Calculated properties

Q: What does r2SCAN+D3(BJ) give for the point defect $\mathrm{Zn_{Cd}}$ (site 3 of 3) in MgCd$_6$Te$_7$ (space group Cm, no. 8) (1 out of 12)?
A: The theoretical largest eigenvalue gap in the neighborhood of the Fermi level is 1.374 eV and the theoretical HOMO-LUMO gap is 1.374 eV.

Task: estimate the PBEsol+U result for MgLa$_2$GeO$_6$ (space group R-3, no. 148).
Answer: theoretical largest eigenvalue gap in the neighborhood of the Fermi level 4.298 eV and theoretical HOMO-LUMO gap 4.298 eV